When CeEr3S6 [P21/m] is calculated with DFT-r2SCAN, the 5d orbital population per Ce atom (occupied states) is 1.7, the 4f orbital population per Ce atom (occupied states) is 1.2, the occupied Ce 4f band centre relative to the VBM is -0.24 eV, the 5d orbital population per Er atom (occupied states) is 1.8, the 3p orbital population per S atom (occupied states) is 4.7 and the occupied S 3p band centre relative to the VBM is -3.05 eV.